DFT results

When NaI (sodium iodide) [P6₃/mmc] is calculated with a symmetry test for piezoelectricity, the maximum electromechanical coupling coefficient k_t² is 0.0 %, the maximum longitudinal piezoelectric strain coefficient is 0.0 pC/N, the absolute value of the piezoelectric charge constant d33 along the c axis is 0.0 pC/N, the maximum longitudinal piezoelectric stress coefficient is 0.00 C/m², the maximum e31,f is 0.00 C/m² and the largest g33 over all crystal orientations is 0.0 mV m/N.
When KNa₂AlF₆ (potassium sodium aluminum fluoride) [R3] is calculated with DFT-r2SCAN, the maximum electromechanical coupling coefficient k_t² is 4.0 %, the maximum longitudinal piezoelectric strain coefficient is 8.1 pC/N, the maximum longitudinal piezoelectric stress coefficient is 0.44 C/m², the maximum e31,f is 0.39 C/m², the largest g33 over all crystal orientations is 132.7 mV m/N and the maximum energy harvesting figure of merit e31,f²/ε is 2.6 GPa.